Computed values

| Crystal | Space group | Case | Functional | Mean nearest-neighbour (NN) spacing [Å] | Vertical distance between the film's topmost and bottommost nuclei [Å] | Smallest interatomic separation [Å] |
|---|---|---|---|---|---|---|
| NbZrHf2N4 | I-4m2, #119 | (100) surface plane, film thickness 6.7 Å | DFT (r2SCAN) | 2.171 | 4.738 | 2.022 |
| CdCa2As2 | Cmc21, #36 | (110) surface plane, film thickness 12.4 Å | hybrid DFT (HSE06) | 2.750 | 11.76 | 2.588 |